Task: estimate the AM05 result for W₂IrRh₃Al₂ (space group Amm2, No. 38) (remark: doubtful: it includes the strain energy of another functional's geometry).
Answer: energy relative to the I4mm ordering 1.535 meV per atom

Task: estimate the PBEsol result for Ag₂MnSiSSe₃ (space group Cm, No. 8).
Answer: E_f -0.28 eV atom⁻¹

Task: estimate the r²SCAN result for PbSnMgTe₃ (space group Imm2, No. 44) (+3% biaxial strain in the (100) plane).
Answer: E_strain 13.59 meV per atom and average in-plane stress (tensile positive) 2.204 GPa

Task: estimate the HSE06 result for K₂LaSbTe₃S (space group Pm, No. 6).
Answer: calculated E_g 1.91 eV

Q: What does rMS-RPBEl give for Ge5SnSe4Te2 (space group Pmm2) (remark: doubtful: it includes the strain energy of another functional's geometry)?
A: The E_f is 0.06 eV atom⁻¹.

Q: What does r²SCAN give for sodium tantalate (space group Fd3̄m, No. 227)?
A: The directionally averaged hole effective mass (harmonic mean) is 1.300 m0.

Q: What does r2SCAN-L give for tetragonal YNbO4 (space group I41/a) (+2% biaxial strain in the (001) plane)?
A: The m_e* is 2.32 m0.

Task: estimate the vdW-DF result for Ta₃W₃Mo₂ (space group Immm, No. 71) (+2.4% uniaxial strain along [001]).
Answer: DOS near E_F (about ±0.2 eV) 0.486 states/eV per atom